DFT results

With PBE+D3(BJ), we obtain for a neutral Te vacancy (site 2 of 4) in InSbSeTe2 (Cm) (30-atom cell, from the pure elements) a formation energy of 1.55 eV.
With DFT-r2SCAN, we obtain for a neutral Cd vacancy in zinc-blende CdTe (F-43m) (32-atom cell, Te-rich) (remark: doubtful) a formation energy of 1.65 eV.
With PET-OMAD-S (machine-learned potential), we obtain for V_Hf× in ScHfSi (P6_3/mmc) (36-atom simulation cell, with respect to the elemental phases) a formation energy of 0.45 eV.
Calculations on Ag_i× in AgAl (R-3m) (32-atom host supercell, Ag-rich regime) with SevenNet-l3i5 (machine-learned potential) yield a formation energy of 1.96 eV.
With r²SCAN+SOC, we obtain for V_N× (site 6 of 6) in W3Mo5N8 (Cm) (32-atom simulation cell, with respect to the elemental phases) (remark: doubtful: it includes the strain energy of another functional's geometry) a formation energy of 2.20 eV.
With PBE+D3(BJ), we obtain for Se_S× in TiSnSSe3 (P3m1) (24-atom simulation cell, with respect to the elemental phases) a formation energy of 0.38 eV.
With DFT-PBE, we obtain for V_W× (next to 2 Mo, 1 S and 5 Te) in W3MoS4Te4 (Pm) (24-atom simulation cell, with respect to the elemental phases) (remark: doubtful: it includes the strain energy of another functional's geometry) a formation energy of 1.56 eV.
Calculations on Ti_Te× in Ti5Te4 (I4/m) (27-atom host supercell, Te-rich regime) with DFT-PBE yield a formation energy of 4.53 eV.
Calculations on Si_Sn× in Sn2GeSiO8 (C2/m) (36-atom simulation cell, with respect to the elemental phases) with DFT-PBE yield a formation energy of -2.42 eV.
Calculations on V_S× (next to 3 Ta) in TaWS4 (P-6m2) (24-atom simulation cell, with respect to the elemental phases) with MACE-MPA-0 (machine-learned potential) (remark: doubtful: it includes the strain energy of another functional's geometry) yield a formation energy of 2.18 eV.
With DFT (LDA), we obtain for F_i× in PbS (P6_3mc) (36-atom host supercell, Pb-rich regime) (remark: doubtful: it includes the strain energy of another functional's geometry) a formation energy of -2.50 eV.
With DFT-PBEsol, we obtain for H_i× in α-PbO2-type GeO2 (Pbcn) (24-atom host supercell, Ge-rich regime) a formation energy of 1.25 eV.
With DFT-PBE, we obtain for P_B× in BP (I-4m2) (32-atom supercell at +1.5% equibiaxial strain parallel to (001), B-rich growth conditions) a formation energy of 4.20 eV.
Calculations on V_In× (next to 3 As and 1 Sb) in GaIn2AsSb2 (P3m1) (24-atom simulation cell, with respect to the elemental phases) with DFT-PBE yield a formation energy of 2.59 eV.
Calculations on V_As× (site 5 of 5) in Ba7Ga4As9 (Pmmn) (40-atom simulation cell, with respect to the elemental phases) with AM05 (remark: doubtful: it includes the strain energy of another functional's geometry) yield a formation energy of 1.92 eV.
Calculations on La_i× in La2MgIn9 (P-3m1) (36-atom simulation cell, with respect to the elemental phases) with WC (remark: doubtful: it includes the strain energy of another functional's geometry) yield a formation energy of -1.61 eV.
With DFT-PBEsol, we obtain for V_Cu× in Ni4AgCuSn2 (R-3m) (32-atom simulation cell, with respect to the elemental phases) a formation energy of 1.11 eV.
With DFT-PBEsol, we obtain for C_N× in Zr4CN3 (Pm-3m) (32-atom simulation cell, with respect to the elemental phases) (remark: doubtful) a formation energy of 2.01 eV.
With DFT-PBEsol, we obtain for V_Se× in a sheet of MnP2GeSe6 (30-atom simulation cell, with respect to the elemental phases) a formation energy of 0.63 eV.
Calculations on a neutral Se vacancy (4-fold site) in GaNb4Se8 (F-43m) (26-atom cell, from the pure elements) with PET-OMAD-S (machine-learned potential) yield a formation energy of 3.04 eV.
With DFT-PBEsol, we obtain for V_As× (site 2 of 5) in In2Ga3As5 (Cm) (40-atom simulation cell, with respect to the elemental phases) a formation energy of 2.00 eV.
Calculations on P_In× (site 6 of 6) in In2PAs (Pm) (24-atom simulation cell, with respect to the elemental phases) with MS2 (remark: doubtful: it includes the strain energy of another functional's geometry) yield a formation energy of 2.21 eV.
Calculations on a neutral N vacancy (next to 3 Si) in Ge3Si3N8 (P-6) (28-atom cell, from the pure elements) with DFT-PBEsol (remark: doubtful) yield a formation energy of 5.51 eV.
With r²SCAN+rVV10+SOC, we obtain for V_Al× (site 1 of 4) in In2Al2AsSb3 (Pm) (32-atom simulation cell, with respect to the elemental phases) (remark: doubtful: it includes the strain energy of another functional's geometry) a formation energy of 2.59 eV.
With r²SCAN+D3(BJ), we obtain for V_Te× (site 1 of 5) in Bi2Sb2STe5 (Cm) (30-atom simulation cell, with respect to the elemental phases) (remark: doubtful: it includes the strain energy of another functional's geometry) a formation energy of 1.81 eV.
With PET-OMat-S (machine-learned potential), we obtain for a neutral Ta-on-Mo antisite in TaWMoP3 (P3m1) (24-atom cell, from the pure elements) a formation energy of -0.38 eV.
Calculations on V_O× in CuO (P4_2/mmc) (32-atom host supercell, Cu-rich regime) with DFT-PBE yield a formation energy of 0.72 eV.
Calculations on V_Ti× in HfTiSi4 (Amm2) (30-atom simulation cell, with respect to the elemental phases) with PET-MAD-S 1.6 (machine-learned potential) yield a formation energy of 3.21 eV.
With DFT-PBEsol, we obtain for O_i× in LiTi2O4 (I4_1/amd) (28-atom simulation cell, with respect to the elemental phases) a formation energy of -0.45 eV.
With PET-OMat-S (machine-learned potential), we obtain for Ge_i× in Ge3Si5 (R3m) (32-atom host supercell, Si-rich regime) a formation energy of 3.38 eV.
Calculations on V_In× (site 2 of 2) in In2GaP3 (P3m1) (24-atom simulation cell, with respect to the elemental phases) with MACE-MPA-0+D3(BJ) (machine-learned potential) yield a formation energy of 2.91 eV.
Calculations on a neutral O interstitial in hexagonal-diamond Ge (P63/mmc) (under +1.2% of biaxial strain in the (0001) plane, 36-atom cell, from the pure elements) with MACE-MPA-0 (machine-learned potential) yield a formation energy of -1.39 eV.